DFT results

crystal & space group & case & theory & result \\
\hline
orthorhombic Si$_2$N$_2$O & Cmc2$_1$, #36 & [001] axis strained uniaxially by +1% & GGA-PBEsol & longest distance from N to its first shell of neighbours 1.736 Å; mean transverse strain -0.112 % \\
monoclinic InAlGaB$_5$N$_8$ & Pm, #6 & ε$_{biax}$ = -0.75% in the (001) plane & GGA-PBEsol & longest distance from N to its first shell of neighbours 1.896 Å; strain normal to the (001) plane 0.821 % \\